Calculated properties

Q: What does PBE+D3(BJ) give for NaBiS2 in R-3m?
A: The volume is 23.2 Å³ per atom.

Task: estimate the r2SCAN+D3(BJ) result for Li$_{4}$MgZnSiGeO$_{8}$ in No. 6 (at a pressure of 6 GPa).
Answer: volume 9.7 Å³ per atom

Task: estimate the DFT-PBE result for Ti$_{3}$Co$_{3}$Ge$_{2}$Si in No. 174 ([11$\bar{2}$0], [1$\bar{1}$00] shear strain component = +4.5%).
Answer: density of states within about 0.2 eV of the Fermi level 0.766 states/eV per atom

Q: What does MACE-MPA-0 (machine-learned potential) give for B2 AuZn ([001], [110] shear strain component = +3%)?
A: The energy relative to the unstrained cell is 1.876 meV/atom and the shear stress is 1.244 GPa.

Task: estimate the DFT-PBEsol result for In5PAs4 in R3m (+1.12% shear strain between [11-20] and [1-100]).
Answer: energy relative to the unstrained cell 0.301 meV/atom and shear stress 0.328 GPa

Q: What does vdW-DF2 give for HfTi$_{3}$ in No. 44 (-1.2% [100] uniaxial strain)?
A: The density of states within about 0.2 eV of the Fermi level is 1.144 states/eV per atom, the mean Fermi velocity is 2.513 10⁵ m/s, the energy relative to the unstrained cell is 0.785 meV/atom and the uniaxial stress, positive in tension is -1.302 GPa.

Task: estimate the DFT-PBE result for MoPdGe in No. 129 (with the lattice vectors of IrPdGe).
Answer: density of states within about 0.2 eV of the Fermi level 0.823 states/eV per atom, Drude plasma energy (mean over directions) 5.063 eV, Drude plasma energy (in the basal plane) 5.528 eV, Drude plasma energy (along c) 3.974 eV, resistivity times mean free path, ρλ (mean over directions) 9.418 10⁻¹⁶ Ω m² and resistivity times mean free path, ρλ (in the basal plane) 8.341 10⁻¹⁶ Ω m²

Task: estimate the SevenNet-0 (machine-learned potential) result for NbRu$_{2}$Ti in No. 225.
Answer: volume 15.4 Å³ per atom

Task: estimate the PET-OMAD-S (machine-learned potential) result for CsCl-type cobalt aluminide.
Answer: volume 11.2 Å³ per atom

Task: estimate the PET-OMAD-S (machine-learned potential) result for Ta$_{2}$W$_{3}$C$_{2}$N$_{3}$ in No. 156.
Answer: elastic constant C44 211.3 GPa

Task: estimate the DFT-PBEsol result for FeMnO$_{2}$ in No. 12.
Answer: largest spin moment on one atom 4.180 μB

Task: estimate the CHGNet 0.3.0 (machine-learned potential) result for TiNbO$_{4}$ in No. 119 (ε$_{biax}$ = -0.8% in the (001) plane).
Answer: volume 12.6 Å³ per atom

Q: What does DFT-PBE give for Ruddlesden-Popper Sr$_{3}$Fe$_{2}$O$_{6}$ (ε$_{biax}$ = -2.4% in the (110) plane)?
A: The strain normal to the (110) plane is 1.227 %.

Q: What does DFT-PBE give for Ca$_{2}$TiVO$_{6}$ in No. 123?
A: The spin polarisation near the Fermi level is 44.87 %.

Q: What does DFT-PBEsol give for BaIn2SnO6 in P4/mmm?
A: The density of states within about 0.2 eV of the Fermi level is 0.905 states/eV per atom.

Task: estimate the PBE+D3(BJ) result for CuPt-ordered InGaSb$_{2}$.
Answer: volume 32.4 Å³ per atom